Relaxed structures from a DFT study of S on N's site next to Sc on Al's site in AlN (P63mc)

They can include metastable forms and reference structures, such as a clean host or a free molecule. Learned potentials proposed many of the starting structures, and made any amorphous part.

A periodic cell (Al149N149SSc, net moment 1 μB), relaxed in DD-r2SCAN (23.6% exact exchange):
300
Lattice="15.468 0 0 -7.734 13.3956 0 0 0 14.8518" pbc="T T T"
Al -0.003 1.784 0.001
Al 3.085 1.779 0.003
Al 6.195 1.779 0.003
Al 9.283 1.784 0.001
Al 12.374 1.785 -0.001
Al -1.551 4.464 0
Al 10.83 4.464 0
Al -0.021 7.143 -0.001
Al 9.301 7.143 -0.001
Al -4.639 9.826 0.002
Al -1.549 9.826 0.002
Al 1.54 9.839 0.005
Al 7.74 9.839 0.005
Al -6.187 12.505 0
Al -3.094 12.504 0.003
Al -0.001 12.505 0
Al 3.093 12.504 0
Al 6.187 12.504 0
N 4.64 4.229 1.804
N 2.82 7.273 1.753
N 6.459 7.273 1.753
N 3.069 1.745 1.891
N 6.21 1.745 1.891
N -0.007 1.783 1.893
N 9.286 1.783 1.893
N 12.374 1.784 1.889
N -1.552 4.46 1.893
N 1.544 4.464 1.893
N 7.735 4.464 1.893
N 10.832 4.46 1.893
Sc 4.64 6.358 1.95
N -3.094 7.147 1.887
N -0.066 7.146 1.888
N 9.345 7.146 1.888
N -4.635 9.829 1.891
N -1.553 9.829 1.891
N 4.64 9.816 1.881
N 1.523 9.865 1.893
N 7.756 9.865 1.893
N -6.187 12.502 1.888
N -3.094 12.499 1.892
N -0.002 12.502 1.888
N 3.095 12.505 1.892
N 6.184 12.505 1.892
Al 1.534 0.88 2.474
Al 4.64 0.891 2.468
Al 7.746 0.88 2.474
Al 10.832 0.892 2.475
Al 13.916 0.892 2.475
Al 3.093 3.533 2.469
Al 6.186 3.533 2.469
Al -0.003 3.569 2.474
Al 9.282 3.569 2.474
Al 12.374 3.564 2.475
Al -1.573 6.245 2.475
Al 10.852 6.245 2.475
Al 1.48 6.264 2.461
Al 7.799 6.264 2.461
Al -3.094 8.931 2.471
Al -0.006 8.934 2.466
Al 3.065 8.944 2.471
Al 6.214 8.944 2.471
Al 9.285 8.934 2.466
Al -4.641 11.612 2.472
Al -1.547 11.612 2.472
Al 1.541 11.626 2.475
Al 4.64 11.603 2.47
Al 7.739 11.626 2.475
S 4.64 6.249 4.329
N 1.529 0.878 4.368
N 4.64 0.886 4.371
N 7.751 0.878 4.368
N 10.831 0.893 4.367
N 13.916 0.893 4.367
N 3.062 3.515 4.377
N 6.218 3.515 4.377
N -0.005 3.569 4.369
N 9.284 3.569 4.369
N 12.374 3.565 4.367
N -1.571 6.242 4.368
N 10.85 6.242 4.368
N 1.48 6.255 4.372
N 7.8 6.255 4.372
N -3.094 8.929 4.366
N -0.01 8.934 4.37
N 9.289 8.934 4.37
N 3.052 8.986 4.378
N 6.227 8.986 4.378
N -4.642 11.611 4.367
N -1.547 11.611 4.367
N 1.54 11.633 4.368
N 4.64 11.608 4.366
N 7.739 11.633 4.368
Al -0.007 1.783 4.95
Al 9.287 1.783 4.95
Al -4.633 9.828 4.949
Al -1.555 9.828 4.949
Al -3.094 12.496 4.95
Al 3.095 12.506 4.949
Al 6.184 12.506 4.949
Al 3.068 1.739 4.955
Al 6.211 1.739 4.955
Al 12.374 1.784 4.951
Al 4.64 4.193 5.047
Al -1.553 4.459 4.95
Al 1.539 4.461 4.956
Al 7.741 4.461 4.956
Al 10.832 4.459 4.95
Al -3.094 7.146 4.956
Al -0.056 7.148 4.954
Al 9.336 7.148 4.954
Al 2.859 7.282 5.043
Al 6.421 7.282 5.043
Al 4.64 9.825 4.955
Al 1.513 9.869 4.954
Al 7.766 9.869 4.954
Al -6.186 12.503 4.955
Al -0.002 12.503 4.955
N -0.002 1.784 6.842
N 3.089 1.776 6.848
N 6.19 1.776 6.848
N 9.281 1.784 6.842
N 12.374 1.785 6.842
N -1.55 4.464 6.842
N 10.829 4.464 6.842
N -3.094 7.147 6.845
N -0.011 7.146 6.847
N 9.291 7.146 6.847
N -4.637 9.826 6.84
N -1.551 9.826 6.84
N 1.538 9.831 6.848
N 7.741 9.831 6.848
N -6.185 12.502 6.845
N -3.094 12.5 6.841
N -0.003 12.502 6.845
N 3.092 12.503 6.841
N 6.187 12.503 6.841
N 4.64 4.422 6.895
N 1.546 4.465 6.853
N 7.733 4.465 6.853
N 3.057 7.161 6.888
N 6.222 7.161 6.888
N 4.64 9.82 6.852
Al 1.541 0.888 7.431
Al 4.64 0.886 7.43
Al 7.739 0.888 7.431
Al 10.829 0.893 7.426
Al 13.919 0.893 7.426
Al -0.007 3.568 7.425
Al 9.287 3.568 7.425
Al 12.374 3.569 7.427
Al -1.555 6.248 7.43
Al 4.64 6.249 7.408
Al 10.835 6.248 7.43
Al -3.094 8.933 7.428
Al -0.009 8.935 7.428
Al 9.288 8.935 7.428
Al -4.639 11.609 7.429
Al -1.549 11.609 7.429
Al 1.544 11.617 7.43
Al 4.64 11.615 7.424
Al 7.735 11.617 7.43
Al 3.075 3.554 7.459
Al 6.204 3.554 7.459
Al 1.521 6.244 7.458
Al 7.758 6.244 7.458
Al 3.086 8.952 7.456
Al 6.194 8.952 7.456
N 1.543 0.892 9.318
N 4.64 0.89 9.317
N 7.736 0.892 9.318
N 10.828 0.893 9.316
N 13.92 0.893 9.316
N -0.006 3.569 9.313
N 3.088 3.567 9.338
N 6.191 3.567 9.338
N 9.286 3.569 9.313
N 12.374 3.57 9.316
N -1.551 6.249 9.316
N 1.539 6.249 9.338
N 7.74 6.249 9.338
N 10.831 6.249 9.316
N 4.64 6.252 9.307
N -3.094 8.931 9.317
N -0.005 8.933 9.314
N 3.09 8.935 9.336
N 6.189 8.935 9.336
N 9.285 8.933 9.314
N -4.64 11.61 9.318
N -1.548 11.61 9.318
N 1.546 11.614 9.316
N 4.64 11.615 9.311
N 7.734 11.614 9.316
Al -0.003 1.784 9.903
Al 3.092 1.777 9.907
Al 6.187 1.777 9.907
Al 9.283 1.785 9.903
Al 12.374 1.785 9.902
Al -1.55 4.463 9.902
Al 1.535 4.457 9.905
Al 4.64 4.469 9.909
Al 7.744 4.457 9.905
Al 10.829 4.463 9.902
Al -3.094 7.145 9.902
Al -0.012 7.15 9.902
Al 3.096 7.142 9.909
Al 6.184 7.142 9.908
Al 9.291 7.15 9.902
Al -4.639 9.826 9.905
Al -1.55 9.826 9.905
Al 1.536 9.83 9.902
Al 4.64 9.835 9.901
Al 7.743 9.83 9.902
Al -6.187 12.503 9.904
Al -3.094 12.501 9.905
Al -0.002 12.503 9.904
Al 3.093 12.505 9.902
Al 6.186 12.505 9.902
N -0.003 1.785 11.791
N 3.093 1.778 11.789
N 6.186 1.778 11.789
N 9.282 1.785 11.791
N 12.374 1.785 11.791
N -1.549 4.464 11.79
N 1.535 4.457 11.78
N 4.64 4.473 11.807
N 7.744 4.457 11.78
N 10.829 4.464 11.79
N -3.094 7.147 11.789
N 3.096 7.142 11.808
N 6.184 7.142 11.808
N -0.013 7.152 11.782
N 9.293 7.152 11.782
N -4.639 9.826 11.793
N -1.55 9.826 11.793
N 1.534 9.831 11.782
N 4.64 9.837 11.777
N 7.745 9.831 11.782
N -6.186 12.503 11.791
N -3.094 12.503 11.794
N -0.003 12.503 11.791
N 3.092 12.504 11.79
N 6.187 12.504 11.79
Al 1.525 6.243 12.347
Al 7.755 6.243 12.347
Al 3.089 8.951 12.349
Al 6.19 8.951 12.349
Al 1.544 0.892 12.377
Al 4.64 0.892 12.381
Al 7.735 0.892 12.377
Al 10.827 0.893 12.378
Al 13.92 0.893 12.378
Al -0.006 3.569 12.38
Al 3.081 3.565 12.361
Al 6.198 3.565 12.361
Al 9.286 3.569 12.38
Al 12.374 3.571 12.378
Al -1.552 6.251 12.375
Al 4.64 6.252 12.418
Al 10.832 6.251 12.375
Al -3.094 8.931 12.378
Al -0.004 8.933 12.378
Al 9.283 8.933 12.378
Al -4.64 11.611 12.379
Al -1.548 11.611 12.379
Al 1.544 11.614 12.376
Al 4.64 11.616 12.378
Al 7.735 11.614 12.376
N 3.066 3.556 14.235
N 6.213 3.556 14.235
N 1.498 6.234 14.216
N 7.781 6.234 14.216
N 3.083 8.975 14.219
N 6.196 8.975 14.219
N 1.54 0.89 14.264
N 4.64 0.895 14.27
N 7.739 0.89 14.264
N 10.828 0.893 14.267
N 13.919 0.893 14.267
N -0.008 3.567 14.269
N 9.288 3.567 14.269
N 12.374 3.569 14.266
N -1.559 6.247 14.261
N 10.838 6.247 14.261
N -3.094 8.931 14.267
N -0.002 8.932 14.269
N 9.281 8.932 14.269
N -4.64 11.611 14.268
N -1.548 11.611 14.268
N 1.544 11.62 14.263
N 4.64 11.617 14.265
N 7.736 11.62 14.263
N 4.64 6.262 14.356
Al 4.64 4.379 14.818
Al 1.541 4.464 14.844
Al 7.739 4.464 14.844
Al 2.989 7.201 14.767
Al 6.291 7.201 14.767
Al 4.64 9.825 14.838
Al -3.094 7.145 14.85

A periodic cell (Al149N149SSc, charge +1), relaxed in r2SCAN:
300
Lattice="15.5355 0 0 -7.7677 13.4541 0 0 0 14.9367" pbc="T T T"
Al -0.005 1.791 0
Al 9.324 1.791 0
Al 12.427 1.794 0
Al -1.56 4.483 0
Al 10.878 4.483 0
Al -4.658 9.869 0.001
Al -1.559 9.869 0.001
Al -3.108 12.553 0.001
Al 3.105 12.563 0
Al 6.214 12.563 0
N 4.659 4.264 1.807
N 2.914 7.286 1.807
N 6.404 7.286 1.807
N -0.004 1.793 1.902
N 3.087 1.751 1.897
N 6.232 1.751 1.897
N 9.323 1.793 1.902
N 12.427 1.794 1.899
N -1.557 4.483 1.902
N 1.558 4.488 1.903
N 7.761 4.488 1.903
N 10.876 4.483 1.902
Sc 4.659 6.279 1.93
N -3.108 7.179 1.896
N -0.048 7.181 1.897
N 9.366 7.181 1.897
N -4.655 9.87 1.9
N -1.561 9.87 1.9
N 1.525 9.904 1.897
N 4.659 9.86 1.903
N 7.794 9.904 1.897
N -3.108 12.55 1.9
N -6.213 12.556 1.896
N -0.004 12.556 1.896
N 3.107 12.56 1.902
N 6.212 12.56 1.902
Al 1.539 0.881 2.49
Al 4.659 0.884 2.484
Al 7.78 0.881 2.49
Al 10.878 0.9 2.49
Al 13.976 0.9 2.49
Al 3.088 3.531 2.482
Al 6.231 3.531 2.482
Al -0.006 3.585 2.49
Al 9.324 3.585 2.49
Al 12.427 3.583 2.49
Al -1.576 6.275 2.49
Al 1.494 6.291 2.482
Al 7.825 6.291 2.482
Al 10.894 6.275 2.49
Al -3.108 8.97 2.488
Al -0.013 8.976 2.484
Al 3.066 9.014 2.482
Al 6.253 9.014 2.482
Al 9.332 8.976 2.484
Al -4.662 11.66 2.488
Al -1.555 11.66 2.488
Al 1.545 11.68 2.49
Al 4.659 11.666 2.49
Al 7.774 11.68 2.49
S 4.659 6.279 4.348
N 1.535 0.882 4.39
N 4.659 0.89 4.394
N 7.783 0.882 4.39
N 10.877 0.899 4.39
N 13.977 0.899 4.39
N 3.078 3.532 4.393
N 6.241 3.532 4.393
N -0.003 3.587 4.392
N 9.322 3.587 4.392
N 12.427 3.584 4.39
N -1.576 6.272 4.39
N 1.49 6.283 4.393
N 7.829 6.283 4.393
N 10.895 6.272 4.39
N -3.108 8.968 4.39
N -0.008 8.973 4.394
N 3.071 9.022 4.393
N 6.247 9.022 4.393
N 9.326 8.973 4.394
N -4.663 11.661 4.391
N -1.554 11.661 4.391
N 1.548 11.682 4.39
N 4.659 11.662 4.392
N 7.771 11.682 4.39
Al 3.081 1.742 4.986
Al 6.238 1.742 4.986
Al -0.008 1.791 4.981
Al 9.327 1.791 4.981
Al 12.427 1.794 4.981
Al -1.561 4.48 4.981
Al 1.543 4.479 4.99
Al 7.776 4.479 4.99
Al 10.879 4.48 4.981
Al -3.108 7.178 4.985
Al -0.059 7.18 4.986
Al 9.377 7.18 4.986
Al -4.654 9.871 4.981
Al -1.563 9.871 4.981
Al 1.52 9.914 4.986
Al 4.659 9.877 4.99
Al 7.799 9.914 4.986
Al -3.108 12.548 4.981
Al -6.214 12.556 4.985
Al -0.003 12.556 4.985
Al 3.107 12.565 4.981
Al 6.212 12.565 4.981
Al 4.659 4.198 5.079
Al 2.857 7.319 5.079
Al 6.462 7.319 5.079
N -0.002 1.793 6.88
N 3.103 1.788 6.886
N 6.215 1.788 6.886
N 9.32 1.793 6.88
N 12.427 1.794 6.88
N -1.556 4.485 6.88
N 1.555 4.487 6.891
N 4.659 4.451 6.924
N 7.763 4.487 6.891
N 10.874 4.485 6.88
N -3.108 7.178 6.883
N -0.008 7.177 6.886
N 3.077 7.193 6.924
N 6.242 7.193 6.924
N 9.327 7.177 6.886
N -4.66 9.868 6.88
N -1.557 9.868 6.88
N 1.548 9.872 6.886
N 4.659 9.863 6.892
N 7.77 9.872 6.886
N -6.214 12.556 6.883
N -3.108 12.555 6.88
N -0.003 12.556 6.883
N 3.105 12.558 6.88
N 6.213 12.558 6.88
Al 1.546 0.892 7.475
Al 4.659 0.889 7.475
Al 7.773 0.892 7.475
Al 10.875 0.898 7.471
Al 13.979 0.898 7.471
Al -0.008 3.584 7.471
Al 3.088 3.571 7.507
Al 6.231 3.571 7.507
Al 9.327 3.584 7.471
Al 12.427 3.586 7.471
Al -1.562 6.276 7.475
Al 1.529 6.272 7.507
Al 4.659 6.279 7.467
Al 7.79 6.272 7.507
Al 10.881 6.276 7.475
Al -3.108 8.971 7.473
Al -0.008 8.974 7.475
Al 3.1 8.993 7.507
Al 6.218 8.993 7.507
Al 9.327 8.974 7.475
Al -4.661 11.66 7.473
Al -1.556 11.66 7.473
Al 1.551 11.668 7.475
Al 4.659 11.668 7.471
Al 7.768 11.668 7.475
N 1.55 0.896 9.371
N 4.659 0.894 9.37
N 7.769 0.896 9.371
N 10.874 0.898 9.369
N 13.98 0.898 9.369
N -0.005 3.586 9.367
N 3.104 3.586 9.395
N 6.215 3.586 9.395
N 9.323 3.586 9.367
N 12.427 3.587 9.369
N -1.557 6.277 9.371
N 1.549 6.278 9.395
N 4.659 6.279 9.372
N 7.769 6.278 9.395
N 10.875 6.277 9.371
N -3.108 8.97 9.37
N -0.004 8.971 9.37
N 3.105 8.972 9.395
N 6.214 8.972 9.395
N 9.322 8.971 9.37
N -4.662 11.66 9.37
N -1.555 11.66 9.37
N 1.553 11.663 9.371
N 4.659 11.664 9.367
N 7.766 11.663 9.371
Al -0.004 1.793 9.96
Al 3.105 1.782 9.964
Al 6.214 1.782 9.964
Al 9.323 1.793 9.96
Al 12.427 1.794 9.96
Al -1.558 4.483 9.96
Al 1.541 4.478 9.967
Al 4.659 4.488 9.977
Al 7.778 4.478 9.967
Al 10.876 4.483 9.96
Al -3.108 7.177 9.96
Al -0.012 7.181 9.964
Al 3.108 7.174 9.977
Al 6.21 7.174 9.977
Al 9.331 7.181 9.964
Al -4.659 9.868 9.961
Al -1.558 9.868 9.961
Al 1.542 9.873 9.964
Al 4.659 9.88 9.967
Al 7.776 9.873 9.964
Al -6.214 12.557 9.96
Al -3.108 12.554 9.961
Al -0.002 12.557 9.96
Al 3.106 12.561 9.96
Al 6.213 12.561 9.96
N -0.003 1.793 11.858
N 3.106 1.783 11.855
N 6.213 1.783 11.855
N 9.321 1.793 11.858
N 12.427 1.794 11.858
N -1.557 4.484 11.858
N 1.542 4.479 11.855
N 4.659 4.492 11.893
N 7.777 4.479 11.855
N 10.875 4.484 11.858
N -3.108 7.177 11.856
N -0.011 7.181 11.855
N 3.112 7.172 11.893
N 6.207 7.172 11.893
N 9.329 7.181 11.855
N -4.66 9.868 11.859
N -1.557 9.868 11.859
N 1.543 9.872 11.855
N 4.659 9.878 11.855
N 7.776 9.872 11.855
N -6.214 12.556 11.856
N -3.108 12.555 11.859
N -0.003 12.556 11.856
N 3.106 12.559 11.858
N 6.213 12.559 11.858
Al 1.548 0.893 12.446
Al 4.659 0.891 12.449
Al 7.771 0.893 12.446
Al 10.875 0.898 12.449
Al 13.979 0.898 12.449
Al 3.088 3.573 12.429
Al 6.231 3.573 12.429
Al 12.427 3.586 12.449
Al -1.561 6.277 12.446
Al 1.53 6.27 12.429
Al 7.788 6.27 12.429
Al 10.879 6.277 12.446
Al -3.108 8.97 12.448
Al -0.007 8.973 12.449
Al 3.102 8.993 12.429
Al 6.217 8.993 12.429
Al 9.325 8.973 12.449
Al -4.662 11.66 12.448
Al -1.555 11.66 12.448
Al 1.55 11.666 12.446
Al 7.768 11.666 12.446
Al -0.01 3.583 12.451
Al 9.328 3.583 12.451
Al 4.659 6.279 12.495
Al 4.659 11.67 12.451
N 1.543 0.891 14.343
N 4.659 0.895 14.349
N 7.775 0.891 14.343
N 10.875 0.898 14.347
N 13.978 0.898 14.347
N 3.074 3.56 14.317
N 6.244 3.56 14.317
N 12.427 3.586 14.347
N -1.565 6.274 14.343
N 1.512 6.265 14.317
N 7.806 6.265 14.317
N 10.883 6.274 14.343
N -3.109 8.969 14.347
N -0.003 8.971 14.349
N 3.097 9.011 14.317
N 6.221 9.011 14.317
N 9.322 8.971 14.349
N -4.662 11.661 14.347
N -1.555 11.66 14.347
N 1.551 11.671 14.343
N 7.767 11.671 14.343
N -0.008 3.584 14.35
N 9.327 3.584 14.351
N 4.659 11.669 14.35
N 4.659 6.279 14.485
Al 3.094 1.771 14.935
Al 6.225 1.771 14.935
Al 4.659 4.36 14.861
Al 1.542 4.479 14.93
Al 7.777 4.479 14.93
Al -3.109 7.177 14.935
Al -0.028 7.177 14.935
Al 2.998 7.238 14.861
Al 6.321 7.238 14.861
Al 9.346 7.177 14.935
Al 1.538 9.889 14.935
Al 4.659 9.879 14.93
Al 7.781 9.889 14.935
Al -6.215 12.557 14.935
Al -0.002 12.557 14.935

A periodic cell (Al149N149SSc, net moment 1 μB), relaxed in r2SCAN:
300
Lattice="15.5355 0 0 -7.7677 13.4541 0 0 0 14.9367" pbc="T T T"
Al -0.003 1.791 0.002
Al 3.098 1.786 0.004
Al 6.222 1.786 0.004
Al 9.323 1.791 0.002
Al 12.428 1.793 0
Al -1.558 4.483 0.001
Al 10.878 4.483 0.001
Al -3.108 7.176 0
Al -0.021 7.174 0
Al 9.341 7.174 0
Al -4.66 9.869 0.003
Al -1.556 9.869 0.003
Al 1.548 9.882 0.007
Al 7.772 9.882 0.007
Al -6.215 12.559 0.001
Al -3.108 12.558 0.004
Al -0.001 12.559 0.001
Al 3.106 12.559 0
Al 6.214 12.559 0
N 4.66 4.259 1.817
N 2.839 7.3 1.759
N 6.481 7.3 1.759
N -0.007 1.791 1.903
N 3.084 1.754 1.9
N 6.236 1.754 1.9
N 9.326 1.791 1.903
N 12.428 1.792 1.899
N -1.559 4.48 1.903
N 1.551 4.483 1.903
N 7.769 4.483 1.903
N 10.879 4.48 1.903
N -3.108 7.178 1.897
N -0.064 7.177 1.898
N 9.383 7.177 1.898
N -4.656 9.871 1.901
N -1.559 9.871 1.901
N 1.535 9.904 1.904
N 4.66 9.865 1.886
N 7.785 9.904 1.904
N -6.214 12.556 1.898
N -3.108 12.553 1.902
N -0.002 12.556 1.898
N 3.108 12.561 1.902
N 6.212 12.561 1.902
Sc 4.66 6.386 1.963
Al 1.541 0.884 2.489
Al 4.66 0.894 2.483
Al 7.779 0.884 2.489
Al 10.878 0.897 2.49
Al 13.977 0.897 2.49
Al 3.106 3.549 2.485
Al 6.213 3.549 2.485
Al -0.003 3.584 2.489
Al 9.323 3.584 2.489
Al 12.428 3.58 2.49
Al -1.579 6.273 2.49
Al 1.489 6.29 2.475
Al 7.831 6.29 2.475
Al 10.899 6.273 2.49
Al -3.108 8.97 2.486
Al -0.004 8.973 2.481
Al 3.09 8.978 2.489
Al 6.23 8.978 2.489
Al 9.324 8.973 2.481
Al -4.662 11.662 2.487
Al -1.554 11.662 2.487
Al 1.549 11.674 2.49
Al 4.66 11.656 2.484
Al 7.771 11.674 2.49
S 4.66 6.276 4.347
N 1.536 0.882 4.391
N 4.66 0.89 4.395
N 7.784 0.882 4.391
N 10.879 0.898 4.391
N 13.977 0.898 4.391
N 3.076 3.531 4.401
N 6.244 3.531 4.401
N -0.005 3.585 4.393
N 9.325 3.585 4.393
N 12.428 3.581 4.391
N -1.577 6.27 4.392
N 1.488 6.283 4.394
N 7.832 6.283 4.394
N 10.897 6.27 4.392
N -3.108 8.968 4.39
N -0.01 8.973 4.394
N 3.065 9.026 4.404
N 6.254 9.026 4.404
N 9.33 8.973 4.393
N -4.662 11.661 4.391
N -1.554 11.662 4.391
N 1.547 11.683 4.392
N 4.66 11.659 4.39
N 7.773 11.683 4.392
Al 3.082 1.747 4.984
Al 6.238 1.747 4.984
Al -0.007 1.791 4.979
Al 9.327 1.791 4.979
Al 12.428 1.792 4.98
Al -1.56 4.479 4.98
Al 1.546 4.481 4.986
Al 7.774 4.481 4.986
Al 10.88 4.479 4.98
Al -3.108 7.177 4.985
Al -0.055 7.179 4.983
Al 9.375 7.179 4.983
Al -4.654 9.871 4.978
Al -1.562 9.871 4.978
Al 1.52 9.912 4.984
Al 4.66 9.868 4.985
Al 7.8 9.912 4.984
Al -6.213 12.557 4.984
Al -3.108 12.551 4.979
Al -0.002 12.557 4.984
Al 3.109 12.561 4.978
Al 6.211 12.561 4.978
Al 4.66 4.214 5.078
Al 2.874 7.313 5.072
Al 6.446 7.313 5.072
N -0.002 1.792 6.88
N 3.103 1.784 6.887
N 6.217 1.784 6.887
N 9.322 1.792 6.88
N 12.428 1.793 6.88
N 4.66 4.441 6.935
N -1.556 4.484 6.88
N 1.553 4.485 6.891
N 7.767 4.485 6.891
N 10.876 4.484 6.88
N -3.108 7.178 6.883
N -0.011 7.177 6.886
N 3.072 7.191 6.926
N 6.248 7.191 6.926
N 9.331 7.177 6.886
N -4.658 9.869 6.878
N -1.558 9.869 6.878
N 1.544 9.874 6.887
N 4.66 9.863 6.891
N 7.776 9.874 6.887
N -6.212 12.556 6.883
N -3.108 12.555 6.88
N -0.003 12.556 6.883
N 3.106 12.558 6.879
N 6.214 12.558 6.879
Al 1.547 0.892 7.475
Al 4.66 0.89 7.474
Al 7.773 0.892 7.475
Al 10.876 0.897 7.47
Al 13.98 0.897 7.47
Al -0.007 3.583 7.469
Al 3.089 3.569 7.503
Al 6.231 3.569 7.503
Al 9.327 3.583 7.469
Al 12.428 3.585 7.47
Al -1.562 6.275 7.473
Al 1.528 6.271 7.502
Al 4.66 6.276 7.452
Al 7.792 6.271 7.502
Al 10.882 6.275 7.473
Al -3.108 8.972 7.472
Al -0.009 8.974 7.472
Al 3.099 8.991 7.499
Al 6.221 8.991 7.499
Al 9.329 8.974 7.472
Al -4.66 11.66 7.472
Al -1.556 11.66 7.472
Al 1.551 11.668 7.473
Al 4.66 11.666 7.467
Al 7.769 11.668 7.473
N 1.55 0.896 9.371
N 4.66 0.894 9.37
N 7.77 0.896 9.371
N 10.875 0.897 9.368
N 13.98 0.897 9.368
N -0.006 3.584 9.365
N 3.102 3.583 9.391
N 6.218 3.583 9.391
N 9.326 3.584 9.365
N 12.428 3.586 9.368
N -1.558 6.276 9.368
N 1.546 6.276 9.39
N 4.66 6.279 9.36
N 7.774 6.276 9.39
N 10.878 6.276 9.368
N -3.108 8.97 9.37
N -0.006 8.972 9.367
N 3.104 8.974 9.388
N 6.216 8.974 9.387
N 9.325 8.972 9.367
N -4.661 11.661 9.37
N -1.555 11.661 9.37
N 1.553 11.665 9.369
N 4.66 11.666 9.364
N 7.767 11.665 9.369
Al -0.003 1.792 9.96
Al 3.105 1.785 9.965
Al 6.214 1.785 9.965
Al 9.323 1.792 9.96
Al 12.428 1.793 9.959
Al -1.557 4.483 9.96
Al 1.542 4.477 9.963
Al 4.66 4.488 9.966
Al 7.778 4.477 9.963
Al 10.877 4.483 9.96
Al -3.108 7.177 9.96
Al -0.012 7.181 9.96
Al 3.109 7.173 9.966
Al 6.211 7.173 9.966
Al 9.332 7.181 9.96
Al -4.659 9.868 9.962
Al -1.557 9.868 9.962
Al 1.543 9.873 9.959
Al 4.66 9.878 9.958
Al 7.777 9.873 9.959
Al -6.214 12.557 9.961
Al -3.108 12.556 9.963
Al -0.002 12.557 9.961
Al 3.106 12.56 9.959
Al 6.214 12.56 9.959
N 1.542 4.476 11.847
N 7.778 4.476 11.847
N -0.014 7.183 11.848
N 9.334 7.183 11.848
N 1.541 9.874 11.848
N 4.66 9.88 11.843
N 7.779 9.874 11.848
N -0.002 1.793 11.858
N 3.107 1.786 11.856
N 6.213 1.786 11.856
N 9.322 1.793 11.858
N 12.428 1.793 11.858
N -1.556 4.484 11.857
N 4.66 4.493 11.874
N 10.876 4.484 11.857
N -3.108 7.178 11.855
N 3.109 7.173 11.874
N 6.211 7.173 11.874
N -4.659 9.869 11.86
N -1.556 9.869 11.86
N -6.213 12.558 11.857
N -3.108 12.557 11.86
N -0.003 12.558 11.857
N 3.105 12.559 11.856
N 6.215 12.559 11.856
Al 1.551 0.896 12.449
Al 7.769 0.896 12.449
Al 10.875 0.897 12.45
Al 13.981 0.897 12.45
Al 3.095 3.581 12.433
Al 6.225 3.581 12.433
Al 12.428 3.586 12.449
Al -1.559 6.278 12.447
Al 1.531 6.27 12.418
Al 7.789 6.27 12.418
Al 10.879 6.278 12.447
Al -3.108 8.97 12.45
Al -0.004 8.972 12.45
Al 3.103 8.99 12.42
Al 6.217 8.99 12.42
Al 9.324 8.972 12.45
Al 1.551 11.664 12.448
Al 4.66 11.668 12.448
Al 7.769 11.664 12.448
Al 4.66 0.895 12.453
Al -0.006 3.584 12.452
Al 9.326 3.584 12.452
Al 4.66 6.28 12.489
Al -4.661 11.662 12.451
Al -1.555 11.662 12.451
N 1.547 0.894 14.344
N 7.773 0.894 14.344
N 10.876 0.897 14.347
N 13.98 0.897 14.347
N -0.008 3.583 14.35
N 3.08 3.571 14.317
N 6.239 3.571 14.317
N 9.328 3.583 14.349
N 12.428 3.585 14.347
N -1.565 6.274 14.341
N 1.504 6.261 14.296
N 7.815 6.261 14.296
N 10.885 6.274 14.341
N -3.108 8.97 14.348
N -0.001 8.971 14.349
N 3.097 9.013 14.299
N 6.223 9.013 14.299
N 9.321 8.971 14.349
N -4.661 11.662 14.349
N -1.555 11.662 14.349
N 1.551 11.67 14.344
N 4.66 11.67 14.343
N 7.769 11.67 14.344
N 4.66 0.898 14.351
N 4.66 6.29 14.439
Al 3.001 7.231 14.849
Al 6.319 7.231 14.849
Al 4.66 4.399 14.903
Al 1.547 4.484 14.93
Al 7.773 4.484 14.93
Al 4.66 9.87 14.922
